First-principles data

Crystal & Space group & System & Functional & Remark & Result \\
\hline
IrH(PF$_3$)(ads) → IrH(ads) + PF$_3$(ads) on Ir(111) & - & - & rev-vdW-DF2 & this method missed its lab check; an earlier saddle may be higher & E$_a$ from the adsorbed reactant 0.71 eV \\
γ-MoC & P-6m2 & r2SCAN structure & r2SCAN + Boltzmann transport with a constant mean free path & this method missed its lab check & ordinary R$_H$ (B ∥ a, B → 0, 295 K) 4.17 ×10⁻¹⁰ m³/C; normal Hall coefficient at 295 K in a weak magnetic field parallel to c (negative for n-type conduction) 5.52 ×10⁻¹⁰ m³/C; directional mean of the ordinary Hall coefficient for ω$_{cτ}$ ≪ 1 at 295 K (R$_H$ < 0 for electrons) 4.62 ×10⁻¹⁰ m³/C \\
Sc-substituted wurtzite GaN (8.33% cation-site substitution) & - & (0001) film, biaxial strain ε = -2%, one Ga$_{44}$Sc$_4$N$_{48}$ quasirandom cell, no domain walls & r2SCAN+rVV10 & not checked against measurements & piezoelectric stress coefficient e$_{33}$ 0.66 C m⁻²; piezoelectric stress coefficient e$_{31}$ -0.63 C m⁻²; piezoelectric stress coefficient e$_{15}$ -0.42 C m⁻²; effective e$_{31}$ of a clamped film -0.82 C m⁻² \\
gas-phase dissociative ionization e⁻ + Ru(EtCp)(dmpd) → Ru(dmpd) + EtCp⁺ + 2 e⁻ & - & dmpd: 2,4-dimethylpentadienyl & B2GP-PLYP-D3(BJ)//ωB97X-D3(BJ) & not checked against measurements; a ground state's spin is unsure & thermodynamic threshold energy at 0 K 13.61 eV \\
gaseous Sn(SH)⁻ & - & anion of: (sulfanyl)tin & ωB97M-V//ωB97X-D3(BJ) & - & lowest-energy spin multiplicity 3 \\
amorphous InGaZnO$_4$ quenched at 270 K/ps & - & O atom (bonded to 3 In and 1 Zn; 2.36 Å from the defect) at interstitial H (charge -1; as a hydroxyl; nearest metals Ga at 2.4 Å, In at 2.5 Å, Zn at 2.6 Å, In at 2.7 Å and Zn at 2.7 Å) & LAK on r2SCAN geometries & such values missed their lab check; a learned potential made the glass; it may ionize in a larger cell; metals trap two of the electrons, and in HSE06 such forms are almost never as stable as charge +1; includes a lasting rearrangement of the glass & ¹⁷O C_Q 1.45 MHz \\
fluorinated rutile SnO$_2$ (110) facet with 9.3 × 10¹⁴ F atoms/cm² & - & reaction Sn* + 4 F* + CH3OH(g) → Sn vacancy + SnF3(OCH3)(g) + HF(g) at a top Sn atom (originally bonded to 5 O and 1 F), 1.29 nm² supercell & RPBE//r2SCAN+rVV10 & r2SCAN+rVV10 missed its lab check on which materials etch; its electronic state is in doubt; sensitive to the slab's thickness & overall ΔE per removed atom 2.93 eV \\
Cu(111) (clean surface) & - & reaction MoCp2H2 → MoH(C5H5)2* + H* (MoCp2H2 = bis(cyclopentadienyl)dihydridomolybdenum), 0.88 nm² surface unit cell, gas-phase pressure of 10 Pa & transition-state theory on optB88-vdW//r2SCAN+rVV10 & r2SCAN+rVV10 missed its lab check on sticking probabilities; assumes that the H is carried off & log₁₀ of the net reaction rate per surface site (s⁻¹) at 150 °C, side reactions ignored 4.2; log₁₀ of the net reaction rate per surface site (s⁻¹) at 250 °C, side reactions ignored 4.2; log₁₀ of the net reaction rate per surface site (s⁻¹) at 350 °C, side reactions ignored 4.1; log₁₀ of the net reaction rate per surface site (s⁻¹) at 450 °C, side reactions ignored 3.8 \\